{"compound": "BaUO3", "space_group": "Imma", "method": "r2SCAN+U shifted to the HSE06 gap", "index of refraction for a-polarized light (589 nm)": 2.10, "refractive index along the b axis at 589 nm": 2.11, "n (E ∥ c, λ = 589 nm)": 2.10}
{"compound": "Cs2EuAt4", "space_group": "I4/mmm", "method": "r2SCAN+rVV10 shifted to the HSE06 gap", "refractive index perpendicular to the c axis at 589 nm": 1.83, "n (E ∥ c, λ = 589 nm)": 1.82}
{"compound": "Rb2Ti4O9", "space_group": "C2/m", "method": "r2SCAN shifted to the HSE06 gap", "refractive index along the b axis at 589 nm": 2.02, "589 nm refractive index along an indicatrix axis inclined at 33° to a": 2.03, "n(589 nm) at 16° from c": 2.12}
{"compound": "C12H20Cl2CuN4O12", "space_group": "P-1", "method": "r2SCAN+rVV10 shifted to the HSE06 gap", "n(589 nm) at 48° from c": 1.55, "refractive index n at 36° from [010] (λ = 589 nm)": 1.68, "589 nm refractive index along an indicatrix axis inclined at 53° to a": 1.70}
{"compound": "MnGeTeO6", "space_group": "P-31c", "method": "r2SCAN+U shifted to the HSE06 gap", "refractive index perpendicular to the c axis at 589 nm": 1.97, "n (E ∥ c, λ = 589 nm)": 1.90}
{"compound": "CsPb2GaF8", "space_group": "P-1", "method": "r2SCAN shifted to the HSE06 gap", "589 nm refractive index along an indicatrix axis inclined at 20° to a": 1.66, "refractive index n at 23° from [010] (λ = 589 nm)": 1.68, "index of refraction at 589 nm almost perpendicular to the ab-plane": 1.70}
{"compound": "glaserite-type K3Na(SeO4)2", "space_group": "P-3m1", "method": "r2SCAN shifted to the HSE06 gap", "refractive index perpendicular to the c axis at 589 nm": 1.61, "n (E ∥ c, λ = 589 nm)": 1.63}
{"compound": "CH3NH3SnI3", "space_group": "Pm", "method": "r2SCAN+rVV10 shifted to the HSE06 gap", "refractive index along the b axis at 589 nm": 2.95, "refractive index at 589 nm normal to the bc plane": 2.99, "n (E ∥ c, λ = 589 nm)": 3.02}
{"compound": "In2CrF6", "space_group": "P-1", "method": "r2SCAN+U shifted to the HSE06 gap", "refractive index n at 33° from [010] (λ = 589 nm)": 1.70, "589 nm refractive index along an indicatrix axis inclined at 57° to a": 1.74, "n(589 nm) at 32° from c": 1.94}
{"compound": "Hg3TiO2F6", "space_group": "R-3m", "method": "r2SCAN+rVV10 shifted to the HSE06 gap", "refractive index perpendicular to the c axis at 589 nm": 2.01, "n (E ∥ c, λ = 589 nm)": 1.76}
{"compound": "Ag2TiTe3O12", "space_group": "C2/m", "method": "r2SCAN shifted to the HSE06 gap", "refractive index along the b axis at 589 nm": 1.98, "n(589 nm) at 50° from c": 1.98, "589 nm refractive index along an indicatrix axis inclined at 15° to a": 2.09}
{"compound": "Rb2ZrBr8", "space_group": "C2/m", "method": "r2SCAN+rVV10 shifted to the HSE06 gap", "refractive index along the b axis at 589 nm": 1.78, "n(589 nm) at 54° from c": 1.78, "589 nm refractive index along an indicatrix axis inclined at 22° to a": 2.44}
{"compound": "C13H12ClNO", "space_group": "P2_1", "method": "r2SCAN+rVV10 shifted to the HSE06 gap", "589 nm refractive index along an indicatrix axis inclined at 33° to a": 1.83, "refractive index along the b axis at 589 nm": 2.04, "n(589 nm) at 23° from c": 2.37}
{"compound": "CsRb2FeCl5", "space_group": "I4/mcm", "method": "r2SCAN+U+rVV10 shifted to the HSE06 gap", "refractive index perpendicular to the c axis at 589 nm": 1.67, "n (E ∥ c, λ = 589 nm)": 1.68}
{"compound": "Bi4Ti3O12", "space_group": "Pc", "observed": "Bi4Ti3O12 (phase not stated): refractive index 2.59 (single crystal)", "method": "r2SCAN shifted to the HSE06 gap", "index of refraction at 589 nm almost perpendicular to the ab-plane": 2.43, "589 nm refractive index along an indicatrix axis inclined at 5° to a": 2.45, "refractive index along the b axis at 589 nm": 2.50}
{"compound": "C6H10ClN3", "space_group": "C2/c", "method": "r2SCAN+rVV10 shifted to the HSE06 gap", "refractive index along the b axis at 589 nm": 1.67, "n(589 nm) at 7° from c": 1.72, "589 nm index of refraction with vibration direction approximately normal to (100)": 1.86}
{"compound": "K2(H6TeO6)(NO3)2·2H2O", "space_group": "P2_1/c", "method": "r2SCAN shifted to the HSE06 gap", "589 nm refractive index along an indicatrix axis inclined at 38° to a": 1.46, "n(589 nm) at 27° from c": 1.60, "refractive index along the b axis at 589 nm": 1.62}
{"compound": "Na2MnUN4", "space_group": "P2/m", "method": "r2SCAN shifted to the HSE06 gap", "index of refraction at 589 nm for light polarized perpendicular to the ab-plane": 2.55, "index of refraction for a-polarized light (589 nm)": 3.81, "refractive index along the b axis at 589 nm": 4.23}
{"compound": "Cs2AgClF8", "space_group": "Immm", "method": "r2SCAN shifted to the HSE06 gap", "index of refraction for a-polarized light (589 nm)": 1.45, "refractive index along the b axis at 589 nm": 1.81, "n (E ∥ c, λ = 589 nm)": 1.84}
{"compound": "CaScF5", "space_group": "Immm", "method": "r2SCAN shifted to the HSE06 gap", "index of refraction for a-polarized light (589 nm)": 1.41, "refractive index along the b axis at 589 nm": 1.41, "n (E ∥ c, λ = 589 nm)": 1.44}
{"compound": "K2TlF3", "space_group": "C2/m", "method": "r2SCAN shifted to the HSE06 gap", "index of refraction at 589 nm for light polarized perpendicular to the ab-plane": 1.65, "index of refraction for a-polarized light (589 nm)": 1.68, "refractive index along the b axis at 589 nm": 1.68}
{"compound": "TlMgFeCl5", "space_group": "C2/c", "method": "r2SCAN+U+rVV10 shifted to the HSE06 gap", "n(589 nm) at 32° from c": 1.83, "refractive index along the b axis at 589 nm": 1.87, "589 nm refractive index along an indicatrix axis inclined at 52° to a": 1.87}
{"compound": "Gd(SH)3", "space_group": "P6_3/m", "method": "r2SCAN shifted to the HSE06 gap", "refractive index perpendicular to the c axis at 589 nm": 2.26, "n (E ∥ c, λ = 589 nm)": 2.27}
{"compound": "Rb2Y2NpSe6", "space_group": "C2/m", "method": "r2SCAN+rVV10 shifted to the HSE06 gap", "index of refraction at 589 nm for light polarized perpendicular to the ab-plane": 2.19, "589 nm refractive index along an indicatrix axis inclined at 8° to a": 2.43, "n(589 nm, E nearly ⊥ ac)": 2.43}
{"compound": "KPaUO6", "space_group": "Imma", "method": "r2SCAN shifted to the HSE06 gap with spin–orbit coupling", "index of refraction for a-polarized light (589 nm)": 1.92, "refractive index along the b axis at 589 nm": 1.94, "n (E ∥ c, λ = 589 nm)": 1.93}
{"compound": "AgSn2(PO4)3", "space_group": "R-3", "method": "r2SCAN shifted to the HSE06 gap", "refractive index perpendicular to the c axis at 589 nm": 1.66, "n (E ∥ c, λ = 589 nm)": 1.68}
{"compound": "ZnBeTe2", "space_group": "Cm", "method": "r2SCAN+rVV10 shifted to the HSE06 gap", "refractive index at 589 nm normal to the bc plane": 2.86, "refractive index along the b axis at 589 nm": 2.86, "n (E ∥ c, λ = 589 nm)": 2.89}
{"compound": "Sr2Bi2O5", "space_group": "Pnma", "method": "r2SCAN shifted to the HSE06 gap", "index of refraction for a-polarized light (589 nm)": 2.09, "refractive index along the b axis at 589 nm": 2.15, "n (E ∥ c, λ = 589 nm)": 2.22}
{"compound": "Au3PoO6", "space_group": "C2/m", "method": "r2SCAN shifted to the HSE06 gap", "589 nm refractive index along an indicatrix axis inclined at 43° to a": 1.34, "refractive index along the b axis at 589 nm": 0.25, "n(589 nm) at 43° from c": 2.63}
{"compound": "Ba2Sn3O8", "space_group": "C2/m", "method": "r2SCAN shifted to the HSE06 gap", "589 nm refractive index along an indicatrix axis inclined at 3° to a": 1.86, "index of refraction at 589 nm almost perpendicular to the ab-plane": 1.88, "refractive index along the b axis at 589 nm": 1.89}
{"compound": "Sr3CdRhO6", "space_group": "R-3c", "method": "r2SCAN shifted to the HSE06 gap", "refractive index perpendicular to the c axis at 589 nm": 1.11, "n (E ∥ c, λ = 589 nm)": 0.50}
{"compound": "AgGaP2O7", "space_group": "P2_1/c", "method": "r2SCAN shifted to the HSE06 gap", "n(589 nm) at 35° from c": 1.69, "refractive index along the b axis at 589 nm": 1.69, "589 nm refractive index along an indicatrix axis inclined at 54° to a": 1.70}